Compound & System & Theory & Remark & Result \\
\hline
In-Ga-Zn oxide (amorphous, 3:1:1 metal atomic ratio) & In atom (bonded to 5 O; to 6 O without the defect; 2.50 Å from the defect) at an O vacancy (charge +2; the missing O was bonded to 2 In and 2 Zn; nearest metals Zn at 2.2 Å, In at 2.5 Å, Zn at 2.6 Å, In at 2.7 Å and Zn at 3.6 Å) & LAK on r²SCAN geometries & such values missed their lab check, which had only other elements; a learned potential made the glass & ¹¹⁵In NQCC (C_Q) -291 MHz \\
a-InZnO (In:Zn = 5:1) & In atom (bonded to 5 O at 2.04 to 2.29 Å), defect-free quenched configuration #4 & r2SCAN & such values missed their lab check, which had only other elements; a learned potential made the glass & ¹¹⁵In NQCC (C_Q) -192 MHz; asymmetry parameter of the nuclear quadrupole interaction 0.71 \\
In-Ga-Zn oxide (amorphous, 4:1:1 metal atomic ratio) & In atom (bonded to 5 O; 3.12 Å from the defect) at interstitial H (charge -1; as H on metal; nearest metals Zn at 1.7 Å, In at 1.9 Å, In at 3.1 Å, Zn at 3.2 Å and In at 3.2 Å) & r2SCAN & such values missed their lab check, which had only other elements; a learned potential made the glass; usually not the lowest form at this charge & ¹¹⁵In NQCC (C_Q) 69 MHz; asymmetry parameter of the nuclear quadrupole interaction 0.68 \\
amorphous In-Ga-Zn oxide (In:Ga:Zn = 3:2:1) & In atom (bonded to 5 O; 3.09 Å from the defect) at an O vacancy (charge +2; the missing O was bonded to 1 In, 1 Ga and 1 Zn; nearest metals Ga at 2.2 Å, In at 2.5 Å, Zn at 2.6 Å, In at 3.1 Å and Ga at 3.5 Å) & LAK on r²SCAN geometries & such values missed their lab check, which had only other elements; a learned potential made the glass & ¹¹⁵In NQCC (C_Q) -307 MHz \\
In-Ga-Zn oxide (amorphous, 2:1:1 metal atomic ratio) & In atom (bonded to 5 O at 2.07 to 2.25 Å), defect-free quenched configuration #8 & HSE06 on r²SCAN geometries & such values missed their lab check, which had only other elements; a learned potential made the glass & ¹¹⁵In NQCC (C_Q) 134 MHz \\
a-InZnO (In:Zn = 2:1) & In atom (bonded to 6 O; 3.19 Å from the defect) at interstitial H (charge -1; as H on metal; nearest metals Zn at 1.7 Å, In at 1.9 Å, In at 2.7 Å, In at 3.1 Å and In at 3.2 Å) & LAK on r²SCAN geometries & such values missed their lab check, which had only other elements; a learned potential made the glass; usually not the lowest form at this charge & ¹¹⁵In NQCC (C_Q) 188 MHz \\
In-Ga-Zn oxide (amorphous, 2:3:1 metal atomic ratio) & In atom (bonded to 6 O at 2.09 to 2.30 Å), defect-free quenched configuration #6 & r2SCAN & such values missed their lab check, which had only other elements; a learned potential made the glass & ¹¹⁵In NQCC (C_Q) 119 MHz; asymmetry parameter of the nuclear quadrupole interaction 0.61 \\
amorphous In-Ga oxide (In:Ga = 2:1) & In atom (with a share of the trapped electrons; neighbours O at 2.10, 2.24 and 2.28 Å; nearest metal Ga at 2.63 Å; 2.55 Å from the defect) at interstitial H (charge -1; as a hydroxyl; nearest metals In at 2.6 Å, In at 2.6 Å, In at 2.6 Å, Ga at 2.8 Å and In at 2.9 Å) & r2SCAN & such values missed their lab check, which had only other elements; a learned potential made the glass; it may ionize in a larger cell; metals trap two of the electrons, and in HSE06 such forms are almost never as stable as charge +1 & ¹¹⁵In NQCC (C_Q) -470 MHz; asymmetry parameter of the nuclear quadrupole interaction 0.37 \\
a-InGaO (In:Ga = 3:1) & In atom (bonded to 6 O; 3.92 Å from the defect) at interstitial H (charge -1; as a hydroxyl; nearest metals Ga at 2.3 Å, Ga at 2.4 Å, In at 2.8 Å, In at 3.0 Å and In at 3.1 Å) & LAK on r²SCAN geometries & such values missed their lab check, which had only other elements; a learned potential made the glass; it may ionize in a larger cell; metals trap two of the electrons, and in HSE06 such forms are almost never as stable as charge +1 & ¹¹⁵In NQCC (C_Q) -227 MHz \\
a-InGaO (In:Ga = 1:2) & In atom (bonded to 6 O; 4.00 Å from the defect) at an O vacancy holding one H (charge -1; as H on metal; the missing O was bonded to 1 In and 2 Ga; nearest metals Ga at 1.7 Å, Ga at 1.9 Å, In at 2.2 Å, In at 3.2 Å and Ga at 3.5 Å) & r2SCAN & such values missed their lab check, which had only other elements; a learned potential made the glass; the structure isn't a minimum in HSE06; metals trap two of the electrons, and in HSE06 such forms are almost never as stable as charge +1 & ¹¹⁵In NQCC (C_Q) 121 MHz; asymmetry parameter of the nuclear quadrupole interaction 0.88 \\
In-Ga-Zn oxide (amorphous, 5:1:6 metal atomic ratio) & In atom (bonded to 6 O; 2.70 Å from the defect) at an O vacancy holding two H (charge +2; as one H on metal and a hydroxyl; the missing O was bonded to 4 Zn; nearest metals Zn at 1.9 Å, Zn at 1.9 Å, Zn at 2.0 Å, Zn at 2.0 Å and Ga at 3.6 Å) & LAK on r²SCAN geometries & such values missed their lab check, which had only other elements; a learned potential made the glass & ¹¹⁵In NQCC (C_Q) 159 MHz \\